Calculated properties

Q: What does DFT-r2SCAN give for Hf0.5Zr0.5O2:Sr,W (3.12 and 3.12 cat%, respectively) in the monoclinic P21/c phase (stress-free, one quasi-random Hf15Zr15SrWO64 cell) (remark: not checked against measurements)?
A: The relative energy with respect to the ferroelectric Pca2_1 phase is -43.9 meV per formula unit.

Task: estimate the r2SCAN+rVV10 result for Ge,Ti:Hf0.5Zr0.5O2, orthorhombic Pbcn, 3.12% Ge + 3.12% Ti on cation sites (stress-free, one quasi-random Hf15Zr15GeTiO64 cell) (remark: not checked against measurements).
Answer: relative energy with respect to the ferroelectric Pca2_1 phase 54.6 meV per formula unit

Q: What does HSE06 on r2SCAN+rVV10 geometries give for La,Cl-codoped monoclinic Hf0.5Zr0.5O2 (P21/c) with La on 6.25% of cation sites and Cl on 3.12% of anion sites (stress-free, one quasi-random Hf15Zr15La2O62Cl2 cell) (remark: not checked against measurements)?
A: The relative energy with respect to the ferroelectric Pca2_1 phase is -58.3 meV per formula unit.

Q: What does HSE06 on r2SCAN+rVV10 geometries give for ZrO2:Mg,Mo (3.12 and 3.12 cat%, respectively) in the monoclinic P21/c phase (stress-free, one quasi-random Zr30MgMoO64 cell) (remark: not checked against measurements)?
A: The relative energy with respect to the ferroelectric Pca2_1 phase is -58.6 meV per formula unit.

Q: What does r2SCAN+rVV10 give for antipolar orthorhombic (Pbca) HfO2 with Tm on 12.5% of the cation sites and compensating vacancies on 3.12% of the O sites (stress-free, one quasi-random Hf28Tm4O62 cell) (remark: not checked against measurements)?
A: The relative energy with respect to the ferroelectric Pca2_1 phase is -5.3 meV per formula unit.

Q: What does DFT-PBEsol give for ZrO2 in the tetragonal P42/nmc structure with La replacing 3.12% of the cations and H replacing 1.56% of the anions (stress-free, one quasi-random Zr31LaO63H cell) (remark: the same calculation in r2SCAN+rVV10 missed its lab check)?
A: The relative energy with respect to the ferroelectric Pca2_1 phase is 29.3 meV per formula unit.

Q: What does DFT-PBEsol give for La,V:HfO2, orthorhombic Pbcn, 3.12% La + 3.12% V on cation sites (stress-free, one quasi-random Hf30LaVO64 cell) (remark: not checked against measurements)?
A: The relative energy with respect to the ferroelectric Pca2_1 phase is 42.6 meV per formula unit.

Q: What does DFT-PBEsol give for antipolar orthorhombic (Pbca) ZrO2 with La on 6.25% of the cation sites, compensating vacancies on 1.56% of the O sites and uncompensated vacancies on 3.12% of the O sites (stress-free, one quasi-random Zr30La2O61 cell) (remark: not checked against measurements)?
A: The relative energy with respect to the ferroelectric Pca2_1 phase is -8.0 meV per formula unit.

Task: estimate the DFT-PBEsol result for HfO2 in the tetragonal P42/nmc structure with Y replacing 3.12% of the cations and H replacing 1.56% of the anions (stress-free, one quasi-random Hf31YO63H cell) (remark: the same calculation in r2SCAN+rVV10 missed its lab check).
Answer: relative energy with respect to the ferroelectric Pca2_1 phase 69.5 meV per formula unit

Task: estimate the HSE06 on r2SCAN+rVV10 geometries result for P42/nmc tetragonal Hf0.75Zr0.25O2, Ba on 3.12% of cation sites, compensating O vacancies on 1.56% of O sites (stress-free, one quasi-random Hf23Zr8BaO63 cell) (remark: the same calculation in r2SCAN+rVV10 missed its lab check; the tetragonal cell is distorted, and is tetragonal only on average).
Answer: relative energy with respect to the ferroelectric Pca2_1 phase 45.1 meV per formula unit

Task: estimate the DFT (LDA) result for Mg-doped t-ZrO2 (P42/nmc) with 3.12% cation substitution, 1.56% charge-compensating and 3.12% uncompensated O vacancies per O site (stress-free, one quasi-random Zr31MgO61 cell) (remark: the same calculation in r2SCAN+rVV10 missed its lab check).
Answer: relative energy with respect to the ferroelectric Pca2_1 phase -5.9 meV per formula unit

Q: What does DFT-r2SCAN give for monoclinic (P21/c) Hf0.5Zr0.5O2 with Al on 6.25% of the cation sites and P on 6.25% of the cation sites (stress-free, one quasi-random Hf14Zr14Al2P2O64 cell) (remark: not checked against measurements; a more distorted form of the stress-free monoclinic phase is lower)?
A: The relative energy with respect to the ferroelectric Pca2_1 phase is -60.2 meV per formula unit.

Task: estimate the DFT-PBEsol result for HfO2 in the monoclinic P21/c structure, La content 6.25% of cation sites, oxygen-vacancy content 1.56% compensating and 1.56% uncompensated, per oxygen site (stress-free, one quasi-random Hf30La2O62 cell) (remark: not checked against measurements).
Answer: relative energy with respect to the ferroelectric Pca2_1 phase -31.5 meV per formula unit

Task: estimate the r2SCAN+rVV10 result for tetragonal HfO2:Si,Ti (P42/nmc, 3.12% Si and 3.12% Ti relative to all cations) (stress-free, one quasi-random Hf30SiTiO64 cell) (remark: this method missed its lab check; the tetragonal cell is distorted, and is tetragonal only on average).
Answer: relative energy with respect to the ferroelectric Pca2_1 phase 15.0 meV per formula unit

Q: What does r2SCAN+rVV10 give for tetragonal Hf0.5Zr0.5O2:Y,P (P42/nmc, 6.25% Y and 6.25% P relative to all cations) (stress-free, one quasi-random Hf14Zr14Y2P2O64 cell) (remark: this method missed its lab check; the tetragonal cell is distorted, and is tetragonal only on average)?
A: The relative energy with respect to the ferroelectric Pca2_1 phase is -102.0 meV per formula unit.

Q: What does DFT (LDA) give for tetragonal ZrO2:Sr,Ta (P42/nmc, 6.25% Sr and 12.5% Ta relative to all cations) (stress-free, one quasi-random Zr26Ta4Sr2O64 cell) (remark: the same calculation in r2SCAN+rVV10 missed its lab check; the tetragonal cell is distorted, and is tetragonal only on average)?
A: The relative energy with respect to the ferroelectric Pca2_1 phase is 3.5 meV per formula unit.

Task: estimate the r2SCAN+rVV10 result for ZrO2, tetragonal, S.G. P42/nmc, C on 3.12% of anion sites, compensating O vacancies on 3.12% of O sites (stress-free, Zr32C2O60 cell) (remark: this method missed its lab check).
Answer: relative energy with respect to the ferroelectric Pca2_1 phase -9.9 meV per formula unit

Q: What does DFT-r2SCAN give for ZrO2:Ca,Ta (6.25 and 12.5 cat%, respectively) in the monoclinic P21/c phase (stress-free, one quasi-random Zr26Ta4Ca2O64 cell) (remark: not checked against measurements)?
A: The relative energy with respect to the ferroelectric Pca2_1 phase is -60.8 meV per formula unit.

Q: What does DFT-r2SCAN give for calcium and tungsten co-doped HfO2, antipolar orthorhombic phase (Pbca), at 3.12% and 3.12% of cation sites, respectively (stress-free, one quasi-random Hf30CaWO64 cell) (remark: not checked against measurements)?
A: The relative energy with respect to the ferroelectric Pca2_1 phase is -16.0 meV per formula unit.

Q: What does DFT-PBEsol give for magnesium and tantalum co-doped HfO2, antipolar orthorhombic phase (Pbca), at 6.25% and 12.5% of cation sites, respectively (stress-free, one quasi-random Hf26Ta4Mg2O64 cell) (remark: not checked against measurements)?
A: The relative energy with respect to the ferroelectric Pca2_1 phase is -10.7 meV per formula unit.

Q: What does DFT (LDA) give for Hf0.5Zr0.5O2 in the tetragonal P42/nmc structure with Sc replacing 6.25% of the cations and H replacing 3.12% of the anions (stress-free, one quasi-random Hf15Zr15Sc2O62H2 cell) (remark: the same calculation in r2SCAN+rVV10 missed its lab check)?
A: The relative energy with respect to the ferroelectric Pca2_1 phase is 34.2 meV per formula unit.

Q: What does DFT (LDA) give for P42/nmc tetragonal Hf0.75Zr0.25O2, Gd on 6.25% of cation sites, compensating O vacancies on 1.56% of O sites (stress-free, one quasi-random Hf23Zr7Gd2O63 cell) (remark: the same calculation in r2SCAN+rVV10 missed its lab check)?
A: The relative energy with respect to the ferroelectric Pca2_1 phase is 13.2 meV per formula unit.

Q: What does HSE06 on r2SCAN+rVV10 geometries give for antipolar orthorhombic Pbca Hf0.5Zr0.5O2 with a chromium cation fraction of 18.8% and a compensating oxygen-vacancy concentration of 4.69% of O sites (stress-free, one quasi-random Hf13Zr13Cr6O61 cell) (remark: not checked against measurements)?
A: The relative energy with respect to the ferroelectric Pca2_1 phase is 24.0 meV per formula unit.

Q: What does DFT-PBEsol give for zinc and tungsten co-doped Hf0.5Zr0.5O2, antipolar orthorhombic phase (Pbca), at 6.25% and 6.25% of cation sites, respectively (stress-free, one quasi-random Hf14Zr14Zn2W2O64 cell) (remark: not checked against measurements)?
A: The relative energy with respect to the ferroelectric Pca2_1 phase is -6.7 meV per formula unit.

Task: estimate the HSE06 on r2SCAN+rVV10 geometries result for HfO2 in the non-polar Pbcn orthorhombic phase with La at 6.25% of the cation sites and O vacancies at 1.56% (charge-compensating) plus 3.12% (uncompensated) of the O sites (stress-free, one quasi-random Hf30La2O61 cell) (remark: not checked against measurements; an electronic state is unsure).
Answer: relative energy with respect to the ferroelectric Pca2_1 phase 20.0 meV per formula unit

Q: What does DFT-r2SCAN give for barium and tungsten co-doped ZrO2, antipolar orthorhombic phase (Pbca), at 3.12% and 3.12% of cation sites, respectively (stress-free, one quasi-random Zr30BaWO64 cell) (remark: not checked against measurements)?
A: The relative energy with respect to the ferroelectric Pca2_1 phase is -12.0 meV per formula unit.

Q: What does HSE06 on r2SCAN+rVV10 geometries give for HfO2 in the tetragonal P42/nmc structure with Gd replacing 6.25% of the cations and F replacing 3.12% of the anions (stress-free, one quasi-random Hf30Gd2O62F2 cell) (remark: the same calculation in r2SCAN+rVV10 missed its lab check)?
A: The relative energy with respect to the ferroelectric Pca2_1 phase is 64.4 meV per formula unit.

Q: What does r2SCAN+rVV10 give for Hf0.5Zr0.5O2:Tb (18.8 cat%) in the monoclinic P21/c phase with compensating V_O on 4.69% of sites (stress-free, one quasi-random Hf13Zr13Tb6O61 cell) (remark: not checked against measurements; the polar phase is strongly distorted; a more distorted form of the stress-free polar phase is lower)?
A: The relative energy with respect to the ferroelectric Pca2_1 phase is -5.4 meV per formula unit.

Q: What does DFT (LDA) give for silicon and cerium co-doped HfO2, antipolar orthorhombic phase (Pbca), at 3.12% and 3.12% of cation sites, respectively (stress-free, one quasi-random Hf30SiCeO64 cell) (remark: not checked against measurements)?
A: The relative energy with respect to the ferroelectric Pca2_1 phase is -2.8 meV per formula unit.

Q: What does r2SCAN+rVV10 give for antipolar orthorhombic Pbca ZrO2 with a terbium cation fraction of 12.5% and a compensating oxygen-vacancy concentration of 3.12% of O sites (stress-free, one quasi-random Zr28Tb4O62 cell) (remark: not checked against measurements; a more distorted form of the stress-free polar phase is lower)?
A: The relative energy with respect to the ferroelectric Pca2_1 phase is -16.9 meV per formula unit.

Q: What does HSE06 on r2SCAN+rVV10 geometries give for antipolar orthorhombic Pbca ZrO2 with a thulium cation fraction of 6.25% and a compensating oxygen-vacancy concentration of 1.56% of O sites (stress-free, one quasi-random Zr30Tm2O63 cell) (remark: not checked against measurements)?
A: The relative energy with respect to the ferroelectric Pca2_1 phase is -3.2 meV per formula unit.

Q: What does r2SCAN+rVV10 give for monoclinic (P21/c) Hf0.5Zr0.5O2 with Se on 1.56% of the anion sites (stress-free, one quasi-random Hf16Zr16O63Se cell) (remark: not checked against measurements)?
A: The relative energy with respect to the ferroelectric Pca2_1 phase is -45.5 meV per formula unit.